Computed values

Task: estimate the harmonic transition-state theory on optB88-vdW//rev-vdW-DF2 result for the bond scission of adsorbed BH2OH that gives BHOH* and H* on molybdenum (110) (remark: the same calculation in rev-vdW-DF2 missed its lab check on barriers).
Answer: base-10 logarithm of the forward reaction rate constant in s⁻¹ at 200 °C 10.4, base-10 logarithm of the forward reaction rate constant in s⁻¹ at 300 °C 11.0, base-10 logarithm of the forward reaction rate constant in s⁻¹ at 400 °C 11.3, log10 of the reverse rate coefficient in s⁻¹ per surface site at 300 °C, for unit coverages of the reacting species 8.9 and log10 of the reaction probability per incident gas molecule at 300 °C 0.0

Q: What does harmonic transition-state theory on r²SCAN+rVV10//rev-vdW-DF2 give for the reaction CCO* → C2* + O* on Cu(111) (remark: the same calculation in rev-vdW-DF2 missed its lab check on barriers)?
A: The base-10 logarithm of the forward reaction rate constant in s⁻¹ at 200 °C is -19.2, the base-10 logarithm of the forward reaction rate constant in s⁻¹ at 300 °C is -13.7, the base-10 logarithm of the forward reaction rate constant in s⁻¹ at 400 °C is -9.9 and the log10 of the reverse rate coefficient in s⁻¹ per surface site at 300 °C, for unit coverages of the reacting species is -2.8.

Q: What does harmonic transition-state theory on rev-vdW-DF2 give for the reaction CH2C* + O* → CHC* + OH* on Ir(211) (remark: this method missed its lab check on barriers; a lower path, on which other bonds change too, may exist)?
A: The log10 of the forward rate coefficient in s⁻¹ per surface site at 200 °C, for unit coverages of the reactants is -3.3, the log10 of the forward rate coefficient in s⁻¹ per surface site at 300 °C, for unit coverages of the reactants is -0.5, the log10 of the forward rate coefficient in s⁻¹ per surface site at 400 °C, for unit coverages of the reactants is 1.5 and the log10 of the reverse rate coefficient in s⁻¹ per surface site at 300 °C, for unit coverages of the reacting species is -3.7.

Task: estimate the harmonic transition-state theory on rev-vdW-DF2 result for the reaction Al(N(CH3)2)* → Al* + N(CH3)2* on Al-terminated γ-TiAl(110) (remark: this method missed its lab check on barriers).
Answer: base-10 logarithm of the forward reaction rate constant in s⁻¹ at 200 °C 3.6, base-10 logarithm of the forward reaction rate constant in s⁻¹ at 300 °C 5.4, base-10 logarithm of the forward reaction rate constant in s⁻¹ at 400 °C 6.7 and log10 of the reverse rate coefficient in s⁻¹ per surface site at 300 °C, for unit coverages of the reacting species 8.9

Task: estimate the harmonic transition-state theory on rev-vdW-DF2 result for the reaction cyclo[CH(SiH2)CHCHCHCH]* → cyclo[CH(SiH)CHCHCHCH]* + H* on Ni/Si-terminated NiSi(010) (axes b < a < c) (remark: this method missed its lab check on barriers).
Answer: base-10 logarithm of the forward reaction rate constant in s⁻¹ at 200 °C 10.5, base-10 logarithm of the forward reaction rate constant in s⁻¹ at 300 °C 11.0, base-10 logarithm of the forward reaction rate constant in s⁻¹ at 400 °C 11.4 and log10 of the reverse rate coefficient in s⁻¹ per surface site at 300 °C, for unit coverages of the reacting species 8.9

Q: What does harmonic transition-state theory on r²SCAN+rVV10//rev-vdW-DF2 give for the bond scission of adsorbed CH3CH(C)NCHCNCCH2 that gives CH3CH(C)NCHCNCCH* and H* on nickel (111) (remark: the same calculation in rev-vdW-DF2 missed its lab check on barriers; close to its periodic image, so may depend on the cell's size)?
A: The base-10 logarithm of the forward reaction rate constant in s⁻¹ at 200 °C is 7.6, the base-10 logarithm of the forward reaction rate constant in s⁻¹ at 300 °C is 8.6, the base-10 logarithm of the forward reaction rate constant in s⁻¹ at 400 °C is 9.3 and the log10 of the reverse rate coefficient in s⁻¹ per surface site at 300 °C, for unit coverages of the reacting species is 6.8.

Task: estimate the harmonic transition-state theory on RPBE//rev-vdW-DF2 result for H atom transfer from adsorbed SiH3Cl to the Si-terminated CoSi2(111) surface, leaving SiH2Cl* (remark: DFT didn't follow the whole path; the reactant is unbound in this method, so this means little).
Answer: base-10 logarithm of the forward reaction rate constant in s⁻¹ at 200 °C 8.7, base-10 logarithm of the forward reaction rate constant in s⁻¹ at 300 °C 9.4 and base-10 logarithm of the forward reaction rate constant in s⁻¹ at 400 °C 9.9

Q: What does harmonic transition-state theory on r²SCAN+rVV10//rev-vdW-DF2 give for the splitting of surface-bound SiOC(CH3)(CHC(CH3)(O)) into surface-bound acac and one Si adatom on the (10-11) face of Ru (acac: acetylacetonate) (remark: the same calculation in rev-vdW-DF2 missed its lab check on barriers)?
A: The base-10 logarithm of the forward reaction rate constant in s⁻¹ at 200 °C is 2.4, the base-10 logarithm of the forward reaction rate constant in s⁻¹ at 300 °C is 4.4, the base-10 logarithm of the forward reaction rate constant in s⁻¹ at 400 °C is 5.8 and the log10 of the reverse rate coefficient in s⁻¹ per surface site at 300 °C, for unit coverages of the reacting species is -0.9.

Task: estimate the harmonic transition-state theory on r²SCAN+rVV10//rev-vdW-DF2 result for SiH2N(CH3)2* dissociation into SiHN(CH3)2* + H* on ScSi(010) (Sc/Si termination, c < a < b setting) (remark: the same calculation in rev-vdW-DF2 missed its lab check on barriers; the program warned about an electronic state).
Answer: base-10 logarithm of the forward reaction rate constant in s⁻¹ at 200 °C 9.9, base-10 logarithm of the forward reaction rate constant in s⁻¹ at 300 °C 10.3, base-10 logarithm of the forward reaction rate constant in s⁻¹ at 400 °C 10.5 and log10 of the reverse rate coefficient in s⁻¹ per surface site at 300 °C, for unit coverages of the reacting species 8.3

Q: What does harmonic transition-state theory on optB88-vdW//rev-vdW-DF2 give for the reaction NbH3Cp2* → NbH3(cyclo[CCHCHCHCH])(Cp)* + H* on Si-terminated NbSi2(10-12) (remark: the same calculation in rev-vdW-DF2 missed its lab check on barriers; the barrier may be far too high, as the path may not begin at the reactant's lowest pose)?
A: The base-10 logarithm of the forward reaction rate constant in s⁻¹ at 200 °C is 9.4, the base-10 logarithm of the forward reaction rate constant in s⁻¹ at 300 °C is 10.0, the base-10 logarithm of the forward reaction rate constant in s⁻¹ at 400 °C is 10.4, the log10 of the reverse rate coefficient in s⁻¹ per surface site at 300 °C, for unit coverages of the reacting species is 3.4 and the log10 of the reaction probability per incident gas molecule at 300 °C is 0.0.

Q: What does harmonic transition-state theory on rev-vdW-DF2 give for the reaction NHNH* → 2 NH* on Mo/N-terminated β-Mo2N(001) (remark: this method missed its lab check on barriers)?
A: The base-10 logarithm of the forward reaction rate constant in s⁻¹ at 200 °C is 2.4, the base-10 logarithm of the forward reaction rate constant in s⁻¹ at 300 °C is 4.4, the base-10 logarithm of the forward reaction rate constant in s⁻¹ at 400 °C is 5.9, the log10 of the reverse rate coefficient in s⁻¹ per surface site at 300 °C, for unit coverages of the reacting species is -8.8 and the log10 of the reaction probability per incident gas molecule at 300 °C is 0.0.

Task: estimate the harmonic transition-state theory on r²SCAN+rVV10//rev-vdW-DF2 result for the surface reaction SiHCl_ads → SiH_ads + Cl_ads on tetragonal MoSi2(110) terminated by both Mo and Si atoms (remark: the same calculation in rev-vdW-DF2 missed its lab check on barriers).
Answer: base-10 logarithm of the forward reaction rate constant in s⁻¹ at 200 °C 11.1, base-10 logarithm of the forward reaction rate constant in s⁻¹ at 300 °C 11.4, base-10 logarithm of the forward reaction rate constant in s⁻¹ at 400 °C 11.6 and log10 of the reverse rate coefficient in s⁻¹ per surface site at 300 °C, for unit coverages of the reacting species 8.5